Simulation summary

ωB97M-V without VV10//ωB97X-D3(BJ) run on gaseous NbI, name: niobium monoiodide (remark: not checked against measurements) finished: mean static electronic polarizability = 16.4 Å³
ωB97M-V without VV10//ωB97X-D3(BJ) run on gaseous Al(NMe2)3, name: tris(dimethylamido)aluminium (remark: not checked against measurements) finished: mean static electronic polarizability = 19.2 Å³
ωB97M-V without VV10//ωB97X-D3(BJ) run on gaseous InH2Et, name: ethyldihydridoindium (remark: not checked against measurements) finished: mean static electronic polarizability = 9.76 Å³
ωB97M-V without VV10//ωB97X-D3(BJ) run on gaseous GeHI2, name: diiodogermyl radical (remark: not checked against measurements) finished: mean static electronic polarizability = 16.1 Å³
ωB97M-V without VV10//ωB97X-D3(BJ) run on gaseous Mo(O)H, name: hydridooxomolybdenum (remark: not checked against measurements) finished: mean static electronic polarizability = 8.62 Å³
ωB97M-V without VV10//ωB97X-D3(BJ) run on gaseous MoCp(NH2), name: amido(cyclopentadienyl)molybdenum (remark: not checked against measurements) finished: mean static electronic polarizability = 15.4 Å³
ωB97M-V without VV10//ωB97X-D3(BJ) run on gaseous Mg(OH), name: hydroxomagnesium (remark: not checked against measurements) finished: mean static electronic polarizability = 8.13 Å³
ωB97M-V without VV10//ωB97X-D3(BJ) run on gaseous TiCl3(OEt), name: trichloro(ethoxo)titanium (remark: not checked against measurements) finished: mean static electronic polarizability = 16.4 Å³